Simulation summary

| formula | space group | system | functional | result |
|---|---|---|---|---|
| InAl3BP5 | R3m | on the lattice of InAl3BAs5 | HSE | theoretical band-gap energy 1.0 eV |
| triclinic C₇H₇IN₂S | P1̄ | at 2 GPa | PET-OMat-S+D3(BJ) (machine-learned potential) | V/N 11 Å³ per atom |
| BaCaAl4O8 | Pm | -2.25% biaxial strain in the (100) plane | r²SCAN | median optical excitation energy 12.60 eV; mean biaxial stress (tension positive) -7.205 GPa |
| monoclinic Sr₂TeSeV₄O₁₆ | C2/m | at 6 GPa | r²SCAN | cell length a 15.60 Å; b 5.709 Å; unit-cell edge length c 7.853 Å; ρ 4.366 g/cm^3; average nearest-neighbor distance 1.795 Å; shortest O–X distance (X in the first shell) 1.654 Å |